DFT results

Within DFT-r2SCAN, KSbO3-type Bi3Ru3O11 is found to have a magnetic moment of 0.0 μB per atom.
orthorhombic Ag2 Ge1 S3 (space group Cmc21) was studied in DFT-r2SCAN, where its root mean square displacement (RMSD) of S along the crystallographic a axis at 298 K equals 0.146 Å, its b-axis RMS displacement of S at 298 K equals 0.139 Å and its S c-axis RMS displacement at 298 K equals 0.144 Å.
rhombohedral zinc nitrate (space group R-3) was studied in DFT-HSE06, where its high-frequency relative permittivity equals 2.65, its real part of the refractive index equals 1.63, its birefringence Δn equals 0.028, its below-gap reflectance equals 0.057 and its electronic part of the polarisability (αel) equals 8.60 Å³ per formula unit.
Within DFT-r2SCAN, trigonal Ir1 O6 Sc1 Ti1 (space group P-31c) (remark: has imaginary modes; without LO-TO splitting) is found to have a highest optical phonon frequency at Γ of 718 cm-1.
tetragonal Cr1 Ga1 O6 Pt1 (space group P42nm) was studied in DFT-r2SCAN, where its Pt c-axis RMS displacement at 298 K equals 0.042 Å, its √⟨u_⊥c²⟩ of Pt at 298 K equals 0.046 Å, its Ga c-axis RMS displacement at 298 K equals 0.053 Å, its √⟨u_⊥c²⟩ of Ga at 298 K equals 0.063 Å, its Cr c-axis RMS displacement at 298 K equals 0.049 Å and its √⟨u_⊥c²⟩ of Cr at 298 K equals 0.057 Å.
wurtzite cadmium telluride was studied in r2SCAN+rVV10, where its combined compliance S11 + S12 (0 K) equals 13.8 1/TPa, its elastic compliance S13 at 0 K equals -5.57 1/TPa and its elastic compliance S33 at 0 K equals 18.5 1/TPa.
SmSI-type hafnium nitride chloride (at 600 kelvin) was studied in r2SCAN+rVV10, where its third-order force as a percentage of the second-order force for classical thermal displacements equals 17, its four-phonon share of heat-carrying phonon scattering in per cent equals 10 and its percentage of κ_lat carried by phonon coherences equals 2.
Within DFT-r2SCAN, orthorhombic B4 Mn2 W1 (space group Immm) is found to have a dω_max/dP of 3.7 cm-1/GPa, a Gruneisen parameter of the highest phonon mode of 1.24 and a bulk modulus (K) of 271 GPa.